1. BaCrRuH6 (barium chromium ruthenium hydride) (Cc): DFT-r2SCAN magnetic moment 0.00 μB/atom
2. ZrNbSe (P4/nmm): DFT-r2SCAN magnetic moment 0.00 μB/atom
3. Al6O8(O2) (C2/m): r2SCAN+rVV10 magnetic moment 0.00 μB/atom
4. Ag3PtSbTe4 (P2_1): r2SCAN+rVV10 magnetic moment 0.00 μB/atom
5. LiCaGe3 (lithium calcium germanide) (P-3m1): DFT-r2SCAN magnetic moment 0.00 μB/atom
6. YAg3PdO4 (yttrium silver palladium oxide) (C2/m): DFT-r2SCAN magnetic moment 0.00 μB/atom
7. intermetallic Ti2V4CoGa3 (R-3m): DFT-r2SCAN magnetic moment 0.00 μB/atom
8. RbLiCoMnSe3 (C2/m): DFT-r2SCAN magnetic moment 0.00 μB/atom
9. InTaS4 (indium tantalum sulfide) (P6_3/mmc): r2SCAN+rVV10 (remark: the magnetic order is undecided) magnetic moment 0.14 μB/atom
10. intermetallic Ru3Pt3Ga (P-1): DFT-r2SCAN magnetic moment 0.00 μB/atom
11. intermetallic LuFe (Cmcm): DFT-r2SCAN magnetic moment 0.00 μB/atom
12. AgGaSiO5 (P1): DFT-r2SCAN magnetic moment 0.02 μB/atom
13. TiBN2 (Pca2_1): DFT-r2SCAN magnetic moment 0.00 μB/atom
14. Fe3SiC (Cmcm): DFT-PBEsol magnetic moment 0.00 μB/atom
15. FeP3N6 (P-1): r2SCAN+rVV10 magnetic moment 0.00 μB/atom
16. MnNb7Se14 (P-6): r2SCAN+rVV10 magnetic moment 0.00 μB/atom